Simulation summary

| crystal | symmetry | case | theory | V/N [Å³/atom] |
|---|---|---|---|---|
| Ti3GeO8 | Pm | -2% uniaxial strain along [010] | GGA-PBEsol | 15.7 |